* wurtzite AlN (P6₃mc), Siᵢ migration, path: the lowest for long-range travel within one plane, charge 0: r2SCAN (remark: a rival form or path lies close; not checked against measurements) lowest principal value of the saddle's elastic dipole less the ground state's orientation average (positive if it expands the crystal) -13.5 eV, middle principal value of the saddle's elastic dipole less the ground state's orientation average (positive if it expands the crystal) 1.6 eV, highest principal value of the saddle's elastic dipole less the ground state's orientation average (positive if it expands the crystal) 4.5 eV